ωB97M-V/SMD//B3LYP-D4 run on reaction in water with reactants H3PO4 and Si(OH)2(OSiH3)(CH2CH2CF3) and products Si(OH)2(CH2CH2CF3)(OP(O)(OH)2) and SiH3(OH), non-ionized species at 1 mol·L⁻¹ in pure water, solvent not modeled explicitly (remark: checked against only a few measurements) finished: ΔrG(25 °C) = 10.8 kJ/mol, Eel(products) − Eel(reactants) = 2.1 kJ/mol
PBE0-D3(BJ)/SMD//B3LYP-D4 run on the aqueous reaction Br2 + AlCl2(PH2)(H2O) → PH2Br + AlBrCl2(H2O), undissociated molecules at 1 mol/L in pure water, no explicit solvent (remark: checked against only a few measurements) finished: ΔrG(25 °C) = -221.3 kJ/mol
ωB97M-V/SMD//B3LYP-D4 run on the aqueous reaction Br2 + Ge(OH)2(GeH3)2 → GeH3Br + GeBr(OH)2(GeH3), undissociated molecules at 1 mol/L in pure water, no explicit solvent (remark: checked against only a few measurements) finished: ΔrG(25 °C) = -253.8 kJ/mol, Eel(products) − Eel(reactants) = -254.9 kJ/mol
LC-ωPBE-D3(BJ)/SMD//B3LYP-D4 run on reaction H2O + Si(OH)2(OSiH3)(CH2CH2CF3) → SiH3(OH) + Si(OH)3(CH2CH2CF3) in aqueous solution, non-ionized species at 1 mol·L⁻¹ in pure water, solvent not modeled explicitly (remark: checked against only a few measurements) finished: ΔrG(25 °C) = 9.8 kJ/mol
r2SCAN-D4/SMD//B3LYP-D4 run on the aqueous reaction HCl + AlCl2(SbH2)(H2O) → AlCl3(H2O) + SbH3, undissociated molecules at 1 mol/L in pure water, no explicit solvent (remark: checked against only a few measurements) finished: ΔrG(25 °C) = -111.5 kJ/mol
PBE0-D3(BJ)/SMD//B3LYP-D4 run on reaction HF + SiF(OH)2(GeH3) → SiF2(OH)2 + GeH4 in aqueous solution, non-ionized species at 1 mol·L⁻¹ in pure water, solvent not modeled explicitly (remark: checked against only a few measurements; the continuum hydrates HF too weakly) finished: ΔrG(25 °C) = -122.9 kJ/mol
r2SCAN-D4/SMD//B3LYP-D4 run on reaction in water with reactants Si(CH3)2(OSiH3)(CH2CH2CF3) and H3PO4 and products Si(CH3)2(CH2CH2CF3)(OP(O)(OH)2) and SiH3(OH), non-ionized species at 1 mol·L⁻¹ in pure water, solvent not modeled explicitly (remark: checked against only a few measurements) finished: ΔrG(25 °C) = 5.3 kJ/mol
DLPNO-CCSD(T)/CBS//B3LYP-D4 plus ωB97M-V/SMD solvation run on the aqueous reaction HOCl + GeH2(OH)(SiH3) → HCl + GeH2(OH)(OSiH3), undissociated molecules at 1 mol/L in pure water, no explicit solvent (remark: checked against only a few measurements) finished: ΔrG(25 °C) = -368.5 kJ/mol
r2SCAN-D4/SMD//B3LYP-D4 run on the aqueous reaction H3PO4 + GeF3(NH2) → NH3 + P(O)(OH)2(OGeF3), undissociated molecules at 1 mol/L in pure water, no explicit solvent (remark: checked against only a few measurements) finished: ΔrG(25 °C) = 21.4 kJ/mol
ωB97M-V/C-PCM//B3LYP-D4 run on the aqueous reaction HCl + Al(OH)2(NH2)(H2O) → NH3 + AlCl(OH)2(H2O), undissociated molecules at 1 mol/L in pure water, no explicit solvent (remark: checked against only a few measurements) finished: ΔrG(25 °C) = -9.4 kJ/mol
ωB97M-V/C-PCM//B3LYP-D4 run on reaction S(O)2(OH)(OOH) + SiH(OH)(GeH3)2 → H2SO4 + SiH(OH)(GeH3)(OGeH3) in aqueous solution, non-ionized species at 1 mol·L⁻¹ in pure water, solvent not modeled explicitly (remark: checked against only a few measurements) finished: ΔrG(25 °C) = -473.4 kJ/mol
r2SCAN-D4/SMD//B3LYP-D4 run on aqueous-phase reaction between HCl and TiF3(OSi(OH)3) producing Si(OH)4 and TiF3Cl, non-ionized species at 1 mol·L⁻¹ in pure water, solvent not modeled explicitly (remark: checked against only a few measurements) finished: ΔrG(25 °C) = -5.1 kJ/mol